Calculated properties

With r²SCAN+rVV10, we obtain for the short-circuited W(110)/Pca2_1-ZrO2(001)/W(110) heterostructure (8 cation planes thick, bcc W strained to fit the film, abrupt single-domain model, polarization counted from cubic fluorite, with 1/2 O removed and 1/2 N added for each outermost cation at its top interface, polarized toward the top interface, at the interface that the polarization points toward) (remark: not checked against measurements) an areal density of contacts between zirconium in the film and tungsten in the electrode of 28.8 per nm², a shortest contact distance between film Zr and electrode W atoms of 2.77 angstrom and a mean separation of film Zr and electrode W atoms in contact across the interface of 3.24 angstrom.